[r2SCAN+rVV10] RbAcSnS4 [P21/m]: mean electron effective mass = 0.78 electron masses
[r2SCAN+rVV10] YbHAt [P4/nmm]: mean electron effective mass = 0.47 electron masses
[r2SCAN] AgCuHgSiS4 [I-4]: mean electron effective mass = 0.19 electron masses
[r2SCAN] Ta3Sb(PO4)6 [R3]: mean electron effective mass = 6.00 electron masses
[r2SCAN] FrSr2AtO6 [R3]: mean electron effective mass = 0.97 electron masses
[r2SCAN] chalcopyrite GaAlN2: mean electron effective mass = 0.27 electron masses
[r2SCAN+rVV10] Na2PuSn3Se6 [C2/m]: mean electron effective mass = 4.10 electron masses
[r2SCAN] FeSeS [P213]: mean electron effective mass = 0.42 electron masses
[r2SCAN] Ca2ScPaN4 [P2/m]: mean electron effective mass = 0.56 electron masses
[r2SCAN] LiLuNiSn [F-43m]: mean electron effective mass = 0.72 electron masses
[r2SCAN+U] Mn2OCl2 [Fddd]: mean electron effective mass = 0.45 electron masses
[r2SCAN] K3TaO4 [Fmm2]: mean electron effective mass = 0.60 electron masses
[r2SCAN] Li4Dy3ScS8 [R-3m]: mean electron effective mass = 0.64 electron masses
[r2SCAN+U] Ba4YCo3O12 [Cm]: mean electron effective mass = 8.70 electron masses
[r2SCAN] Li2GaAlO4 [Pmn21]: mean electron effective mass = 0.44 electron masses
[r2SCAN] AmS2O9 [P-1]: mean electron effective mass = 7.90 electron masses
[r2SCAN] KAgBe2F6 [C2/c]: mean electron effective mass = 0.88 electron masses
[r2SCAN] K2YIO6 [Fm-3m]: mean electron effective mass = 0.57 electron masses
[r2SCAN+rVV10] Sr2InO3Br [P4/nmm]: mean electron effective mass = 0.36 electron masses
[r2SCAN] tetragonal Sr2CaWO6: mean electron effective mass = 1.10 electron masses
[r2SCAN+rVV10] C27H18Br2 [C2]: mean electron effective mass = 7.80 electron masses
[r2SCAN+rVV10] Ag2NpI6 [R3]: mean electron effective mass = 11.00 electron masses
[r2SCAN] Li3CaCrN3 [R-3]: mean electron effective mass = 4.20 electron masses
[r2SCAN] Ge3O4 [Pbam]: mean electron effective mass = 0.76 electron masses
[r2SCAN] TlAsS2O8 [R-3]: mean electron effective mass = 2.80 electron masses
[r2SCAN] indium sulphide [P21/m]: mean electron effective mass = 0.23 electron masses
[r2SCAN+U] Li4MnHfO6 [C2]: mean electron effective mass = 2.60 electron masses
[r2SCAN] Ac4O4Se3 [Amm2]: mean electron effective mass = 0.32 electron masses
[r2SCAN] Ba3Lu2WO9 [P-3m1]: mean electron effective mass = 1.20 electron masses
[r2SCAN+rVV10] Li2PbThBr8 [P-1]: mean electron effective mass = 2.40 electron masses
[r2SCAN] NaRaScSi2O7 [P21/m]: mean electron effective mass = 0.50 electron masses
[r2SCAN+U+rVV10] K2MnBr5 [I4mm]: mean electron effective mass = 1.60 electron masses